{"compound": "C1 Hf2 Ru6", "space_group": "Fm-3m, cubic", "system": "B-on-C substitution, 1 in 4", "method": "r2SCAN", "lattice constant a [Å]": 7.974, "average of the 6 shortest interatomic distances from the doping site [Å]": 2.089, "per-atom volume change ΔV/V_0 [%]": 0.318}
{"compound": "KCr3S5", "space_group": "C2/m", "method": "r2SCAN+rVV10", "remark": "not the ground state", "max. atomic spin moment m_s [μB]": 3.063}
{"compound": "Al4 Mo1 Nb3", "space_group": "I4mm, tetragonal", "method": "r2SCAN", "cell volume per atom [Å3/atom]": 16.7}
{"compound": "Ga1 La3 Zn2", "space_group": "Cmmm, orthorhombic", "method": "HSE06", "electronic density of states near the Fermi level (within about 0.2 eV) [states/eV per atom]": 0.868}